Calculated properties

According to optB88-vdW, PdFe₂Nb₈Sb₄ (space group No. 5) has a density of states within about 0.4 eV of the Fermi energy of 0.778 states/eV per atom.
According to r²SCAN, InCuSc (space group No. 194) has a ΔE_f of -0.4 eV per atom.
According to HSE06, SrY4Se5 (space group R-3m) has a density of states within about 0.4 eV of the Fermi energy of 0.343 states/eV per atom.
At the PBEsol level, an In dopant on a Cd site (site 5 of 5) in ZnCd₅Se₅Te (space group No. 25) (1 of 10 replaced) (remark: doubtful) shows a total spin magnetic moment of the cell of 0.228 μB and a maximum atom-resolved spin moment of 0.045 μB.
At the r²SCAN level, the (100) face of Cu₈Si (space group No. 139) (11.3 Å thin film) shows a nearest-neighbor distance averaged over all atoms of 2.454 Å, a geometric slab thickness excluding atomic radii of 9.842 Å and a shortest interatomic contact of 2.420 Å.
According to LDA, a neutral Cr vacancy in MnCr2S4 (space group P-1) (28-atom cell) (remark: doubtful: the moment doesn't fit the electron count, so bands are partly filled on this k-mesh) has a total spin magnetic moment of the cell of 2.142 μB and a maximum atom-resolved spin moment of 3.220 μB.
According to r2SCAN+rVV10, a neutral Mo vacancy (site 2 of 2) in TiMo3Te8 (space group P-6m2) (36-atom cell, from the pure elements) has a ΔE_f of 3.9 eV.
According to r²SCAN, the (010) surface of Au3Sn2Bi (space group P21/m) (6.3 Å film) (remark: doubtful) has a density of states within about 0.2 eV of the Fermi energy of 0.399 states/eV per atom.
At the r²SCAN level, an O dopant on a N site in a sheet of HfNAt (1 of 8 replaced) (remark: doubtful) shows a WF of 3.2 eV.
According to PBEsol, Ru₄VGe₃ (space group No. 139) has a magnetic moment per atom of 0.1 μ_B/atom.
At the r2SCAN+rVV10 level, a Pb dopant on an As site (site 2 of 2) in Nb₄AsP₃ (space group No. 6) (1 of 4 replaced) shows a ΔE_sub of 3.5 eV.
At the r²SCAN level, the (010) surface of CaMg2S3 (space group Immm) (10.8 Å film) shows an ionisation energy of 5.4 eV.
At the mBEEF level, an I dopant on a Te site in Nb₅Te (space group No. 12) (1 of 4 replaced) shows a density of states within about 0.4 eV of the Fermi energy of 0.749 states/eV per atom.
According to HSE06+D3(BJ), a neutral Se vacancy (site 2 of 2) in Mo3VS6Se2 (space group Cm) (24-atom cell) has a density of states within about 0.4 eV of the Fermi energy of 0.202 states/eV per atom.
According to EAM (force field), Al₉W₂Ti (space group No. 69) has a G_H of 27.19 GPa, an E_Hill of 74.68 GPa, a maximum zone-centre phonon frequency ω_max of the modelled cell of 296.1 cm-1, an energy of mixing ΔE_mix (reference states: TiAl₃ and WAl₃, both in space group I4/mmm) of -17.22 meV/atom, a polycrystalline Poisson's ratio ν (Hill average) of 0.373 and a longitudinal sound velocity v_l (polycrystalline) of 4.974 km s⁻¹.
According to r2SCAN+D3(BJ), Al₂CS (space group No. 122) has an electron effective mass of 0.32 m_e.
According to BEEF-vdW, an Al dopant on a Si site (next to 5 Hf, 3 Pd and 1 Si) in PdHf₂Si₂ (space group No. 12) (1 of 12 replaced) (remark: doubtful: it includes the strain energy of another functional's geometry) has a ΔE_sub of 0.6 eV.
According to MACE-MPA-0 (machine-learned potential), Sb substituting for Ge in Fe6BGe2 (space group P-62m) (1 in 6) has a ΔE_sub of 1.1 eV.
According to HSE06, Al₃InSbAs₃ (space group No. 1) has a m_h* (harmonic average over directions) of 0.226 m_e and an energy of mixing ΔE_mix (reference states: InAl₃Sb₄ and InAl₃As₄, both in space group Cm) of 21.24 meV/atom.
According to HSE06, a Bi dopant on a Ge site in Y₄SiGeS₂ (space group No. 119) (1 of 4 replaced) (remark: doubtful: it includes the strain energy of another functional's geometry) has a ΔE_sub of 0.2 eV.
According to PBEsol, an Ag dopant on a Ca site in NbCaO₃ (space group No. 161) (1 of 6 replaced) has a density of states within about 0.4 eV of the Fermi energy of 0.293 states/eV per atom.
At the r²SCAN level, the (100) face of SnPt₂SrAs (space group No. 11) (9.1 Å thin film) shows a density of states within about 0.2 eV of the Fermi energy of 0.508 states/eV per atom.
According to HISS, a sheet of AlGeTe3 (space group P-31m) (2 layers) has a calculated band gap E_g of 2.1 eV.
According to PBEsol+DMFT, the (10-10) face of AlTaTi (space group No. 194) (3.9 Å thin film) has a largest local d moment surviving at long times in the paramagnet of 0.276 μB, a highest instantaneous on-site magnetic moment of the d electrons of 1.668 μB and a mass enhancement m*/m of 1.155.